{"compound": "AgMg2GaSe4", "space_group": "I-42m", "system": "(110) surface, atoms: as cut, against: ZnSe", "method": "band alignment in DD-RSH-CAM (as a correction to r2SCAN)", "remark": "from the mean of two faces 1.0 eV apart", "barrier for electrons from ZnSe by DD-RSH-CAM [eV]": 0.65, "barrier for holes from ZnSe by DD-RSH-CAM [eV]": -0.53, "limiting barrier from ZnSe by DD-RSH-CAM [eV]": -0.53}